Computed values

zinc blende Ge0.5Si0.5 in F-43m, #216, Pd substitutional on Ge (Pd_Ge), ordered cell, neutral defect density 1e20 cm⁻³ by r2SCAN + T-matrix and Boltzmann transport (remark: this method missed its lab check; rough, as its electronic state depends on the k-points; the real, disordered material conducts heat much less well; rough, as an atom is too loosely held to be harmonic) → reduction in lattice thermal conductivity at 300 K 83 %, added lattice thermal resistivity Δ(1/κL) at 300 K 39 m K/kW